Calculated properties

At the r2SCAN level, orthorhombic Mo3W4V [Immm] shows an absorption cross section per particle volume (C_abs/V) for a small sphere immersed in water, 400 to 700 nm of 10 μm²/μm³ and an absorption cross section per particle volume (C_abs/V) for a small sphere immersed in water, 700 to 1350 nm of 4.2 μm²/μm³. According to r2SCAN, orthorhombic ZnCo2ZrY [Imm2] has a 44 component of the elastic stiffness tensor in Voigt notation of 21.5 GPa, a 55 component of the elastic stiffness tensor in Voigt notation of 49.8 GPa and a 66 component of the elastic stiffness tensor in Voigt notation of 52.0 GPa. At the r2SCAN level, monoclinic NaPuO5As [C2/c] shows a local magnetic moment on Pu of 3.47 Bohr magnetons. According to r2SCAN, pentlandite-type PdCo8S8 has an unscreened Drude plasma energy of 2.24 eV, a lowest-energy plasmon of 22.77 eV, a solar absorptance of an opaque sample of 40 %, a luminous transmittance of a 10 nm thick film of 19 % and an average interband contribution to Im(ε) in the 800–2500 nm range of 42. According to r2SCAN, CoPt2Al4 [R-3m] has a bulk elastic modulus of 158 GPa. According to r2SCAN, TaNb2Al2 [P4/mbm] has an average interband contribution to Im(ε) in the 800–2500 nm range of 32. According to HSE06, La2(SeO3)3 [P-1] has a calculated smallest direct band-gap energy Eg,dir of 5.50 eV and a calculated band-gap energy (incl. SOC) of 5.47 eV. According to r2SCAN+rVV10, C8H12CuN6O6 [P-1] has a per-atom electron population of the occupied Cu(3d) states of 9.3, a band center ε_3d − E_VBM of occupied Cu states of -2.30 eV, a per-atom electron population of the occupied C(2p) states of 2.3, a band center ε_2p − E_VBM of occupied C states of -5.88 eV, a per-atom electron population of the occupied O(2p) states of 4.5 and a band center ε_2p − E_VBM of occupied O states of -4.83 eV. At the r2SCAN level, NbRu2P12 [C2/c] shows a per-atom electron population of the occupied Nb(4d) states of 4.5, a band center ε_4d − EF of occupied Nb states of -2.92 eV, a per-atom electron population of the occupied Ru(4d) states of 7.3, a band center ε_4d − EF of occupied Ru states of -3.61 eV, a per-atom electron population of the occupied P(3p) states of 3.4 and a band center ε_3p − EF of occupied P states of -5.25 eV. At the r2SCAN level, orthorhombic Pd3Se [Immm] shows a shortest Pd–Se distance of 2.54 angstrom. According to r2SCAN+U, monoclinic CaGe2VO7 [C2] has a K/μ of 2.46, a longitudinal acoustic velocity of 7.03 km/s, a transverse sound velocity of 3.61 km/s, an average sound speed v_avg of 4.04 km/s, a ΘD of 523 K and a glass limit of κ_lat of 1.5 W/m-K. At the r2SCAN level, cubic GaIrCoTi [F-43m] shows a per-atom electron population of the occupied Ti(3d) states of 2.9, a band center ε_3d − EF of occupied Ti states of -2.76 eV, a per-atom electron population of the occupied Co(3d) states of 7.8, a band center ε_3d − EF of occupied Co states of -2.30 eV, a per-atom electron population of the occupied Ir(5d) states of 8.0 and a band center ε_5d − EF of occupied Ir states of -3.52 eV.